Si2CN4 [Aea2], W on Si's site | HSE | q_max (stable charge states) 2 e